In-Au compound InAu3 in Fm-3m, cubic by rSCAN (remark: doubtful: it includes the strain energy of another functional's geometry) → ΔE_mix vs. Im-3m Au and Im-3m In -136.5 meV/atom